Computed values

Lu₂Os₂O₇ in #227 was studied in hybrid DFT (HSE06), where its computed minimum direct band gap equals 1.52 eV.
Within HSE06+D3, InGaO₂(OH)₂ in #11 is found to have a computed minimum direct band gap of 4.48 eV, a bandgap calculated with spin–orbit coupling (SOC) of 4.46 eV, a density of 5.70 g/cc and an energy relative to the most stable decomposition products of 22 meV atom⁻¹.
Within DFT (r2SCAN), ZnInSbTe in #31 is found to have a computed minimum direct band gap of 0.68 eV.
Zn(OH)F in #62 was studied in hybrid DFT (HSE06), where its computed minimum direct band gap equals 4.82 eV.